DFT results

r²SCAN run on pyrochlore Ca2Sb2O7 finished: average on-site force constant of Ca = 127 N/m, average on-site force constant of Sb = 593 N/m, average on-site force constant of O = 228 N/m
r²SCAN + spin-orbit coupling run on monoclinic IrSnS [P2_1/c, #14], electrons (remark: The undoped crystal's own electrons and holes change the coefficient by 10 μV/K or more up to 10¹⁹ per cm³ at 600 K and up to 10²⁰ at 900 K, and the second set's often at heavier doping and lower temperature too. Those values, of which some even have their sign reversed, hang on the gap, and on giving electrons and holes the same relaxation time. r2SCAN usually makes a gap too narrow. HSE06 gives these bands a gap of 0.70 eV) finished: thermoelectric power at 900 K and a carrier density of 1e+18 cm⁻³ = 49 μV/K, thermoelectric power at 900 K and a carrier density of 1e+19 cm⁻³ = -41 μV/K, thermoelectric power at 900 K and a carrier density of 1e+20 cm⁻³ = -286 μV/K, thermoelectric power at 900 K and a carrier density of 1e+21 cm⁻³ = -147 μV/K